DFT results

Task: estimate the PBEsol+DMFT result for Ti₂Co in I4/mmm, No. 139 (+2.4% [110] uniaxial strain, lateral dimensions fixed).
Answer: long-time d-shell moment in the paramagnet (maximum over sites) 0.313 Bohr magnetons, maximum short-time (τ = 0) d-shell moment 1.651 Bohr magnetons and quasiparticle mass enhancement 1/Z 1.406